Task: estimate the scalar-relativistic MP2 result for an isolated Y⁰–Te⁰ atom pair (head-on impact, CM-frame energies, lowest electronic state obtained) (remark: not checked against measurements; less sure, as one determinant describes the pair poorly).
Answer: r_min at 30 eV 1.563 angstrom

Task: estimate the scalar-relativistic PBE0 result for an isolated S⁰–Ba⁰ atom pair (head-on impact, CM-frame energies, lowest electronic state obtained) (remark: not checked against measurements).
Answer: r_min at 1 eV 1.883 angstrom, r_min at 3 eV 1.815 angstrom, r_min at 10 eV 1.654 angstrom, r_min at 30 eV 1.428 angstrom, r_min at 100 eV 1.136 angstrom and r_min at 300 eV 0.845 angstrom

Q: What does scalar-relativistic r²SCAN give for an isolated Mo⁰–La⁰ atom pair (head-on impact, CM-frame energies, lowest electronic state obtained) (remark: not checked against measurements; r2SCAN's free La atom has a configuration that isn't the lowest in CCSD(T))?
A: The r_min at 1 eV is 1.838 angstrom, the r_min at 3 eV is 1.769 angstrom, the r_min at 10 eV is 1.633 angstrom, the r_min at 30 eV is 1.451 angstrom and the r_min at 100 eV is 1.207 angstrom.

Q: What does scalar-relativistic PBE0 give for an isolated pair of neutral Be and Hg atoms (lowest electronic state found, head-on collision, by centre-of-mass energy) (remark: not checked against measurements)?
A: The r_min at 1000 eV is 0.4004 angstrom and the r_min at 3000 eV is 0.256 angstrom.